| Formula | Symmetry | Case | Theory | Remark | Result |
|---|---|---|---|---|---|
| Al2 Zn1 Zr2 | I4/mmm, no. 139 | - | DFT (r2SCAN) | - | theoretical density 5.526 g/cm^3; mean NN distance 2.843 Å; lattice parameter along the a axis 3.165 Å; lattice parameter c 18.10 Å; average Al-site bond length (12 nearest neighbors) 2.938 Å |
| Ag1 Ni4 Sb1 | C2/m, no. 12 | - | DFT (r2SCAN) | - | volume per atom 13.0 Å³/atom |
| Ag1 O4 Ta1 Tl2 | Cm, no. 8 | - | DFT (PBEsol) | - | me* 0.66 mₑ |
| As2 K1 Pt2 | I4/mmm, no. 139 | - | hybrid DFT (HSE06) | - | N(E) within ~0.2 eV of EF 0.340 states/eV per atom |
| Al1 B2 Ga1 P4 | Amm2, no. 38 | (001) in-plane biaxial strain of -3% | PET-MAD-S 1.6 (machine-learned potential) | without LO-TO splitting | highest Γ-point phonon frequency 717 1/cm |
| Mo3 S1 Se3 Te2 | Cm, no. 8 | - | r²SCAN+SOC | doubtful: it includes the strain energy of another functional's geometry | enthalpy of mixing ΔH_mix from the Cm end members MoSSe and MoTeSe 0.111 meV per atom |
| BaNi3Cu2 | P6/mmm | - | TM | - | volume per atom 14.9 Å³/atom |
| F1 O3 Se1 Y1 | P21/m, no. 11 | ε_[100] = +1.5%, uniaxial | r²SCAN+D3(BJ)-ATM | without LO-TO splitting | highest Γ-point phonon frequency 867 1/cm |
| F1 Ga1 Mo1 O4 | P4/nmm, no. 129 | - | PET-OMat-S (machine-learned potential) | - | volume per atom 13.6 Å³/atom |
| As2 Na2 Zr1 | P-3m1, no. 164 | - | M06-SX | - | computed Eg (direct) 1.000 eV |
| Hf1 O8 Ti1 Zr2 | P-42m, no. 111 | - | DFT (r2SCAN) | without LO-TO splitting | highest Γ-point phonon frequency 745 1/cm |
| N2 V1 W1 | Pmm2, no. 25 | - | PBEsol+DMFT | - | max. long-lived d moment (PM state) 0.163 μB; largest instantaneous d-electron local moment 1.705 μB; quasiparticle mass renormalization 1.175 |
| S4 V1 Y1 | P-1, no. 2 | 2 GPa | PET-OMat-S+D3(BJ) (machine-learned potential) | without LO-TO splitting | highest Γ-point phonon frequency 538 1/cm |
| Fe6 Ge1 Si2 Sn3 | Immm, no. 71 | - | DFT (PBEsol) | - | E_f 0.03 eV per atom |
| Cs2 Sb2 Se1 Te3 | P1, no. 1 | - | DFT (r2SCAN) | - | computed E_gap 1.46 eV |
| PdPb2 | I4/mcm | - | r²SCAN+SOC | - | N(E) within ~0.2 eV of EF 0.490 states/eV per atom |